chlorinated monoclinic HfO2(-111), with 2.3 terminal Cl and 6.9 bridging Cl per nm², tetrakis(dimethylamido)hafnium adsorbed, 1.31 nm² cell, gas at 10 Pa
functional: transition-state theory on r²SCAN+rVV10
remark: not checked against measurements; includes the strain of a crowded layer
log10 of the equilibrium fractional coverage by the intact molecule at 250 °C, ignoring reactions: -9.2